Computed values

amorphous oxide of In and Zn in the atomic ratio 1:5, Zn atom (bonded to 4 O; 3.04 Å from the defect) at interstitial H (charge -1; as H on metal; nearest metals In at 1.8 Å, Zn at 1.8 Å, Zn at 2.8 Å, Zn at 2.9 Å and Zn at 3.0 Å) by LAK on r²SCAN geometries (remark: such values missed their lab check; a learned potential made the glass; usually not the lowest form at this charge) → ⁶⁷Zn quadrupolar coupling constant C_Q -26.0 MHz